DFT results

[r2SCAN] CoNi2Fe in P4/mmm, No. 123 (remark: doubtful: it includes the strain energy of another functional's geometry): energy of mixing from Ni3Fe and Co3Fe in the Pm-3m structure = -11.71 meV/atom